Computed values

InGaAs2, recoiling As atom, CuAu-ordered zinc blende structure, bonded to 2 Ga and 2 In, 144-atom cell at 0 K, kicked about 3° off [111], 70° from pointing at a bonded neighbour, on a line that passes 2.2 Å from the As atom 3.3 Å ahead, one trajectory after a recoil of 9.95 eV; r²SCAN molecular dynamics; number of vacant As sites left 1; number of vacant Ga sites left 0.00; number of vacant In sites left 0.00; number of atoms left out of place (interstitial, shifted or on another element's site) 2; number of atoms that took a like atom's site 0.00; final distance of the struck atom from its site 4.2 Å